First-principles data

formula  symmetry  system  theory  remark  mean density of states in a window of roughly ±0.2 eV centred on E_F [states/eV per atom]
Al2PtBa  R3m  (11-20)-oriented surface, 10.9 Å thick layer  DFT-r2SCAN  doubtful  0.500
RhIr2  Immm  (001)-oriented surface, 4.0 Å thick layer  r²SCAN+SOC  -  1.693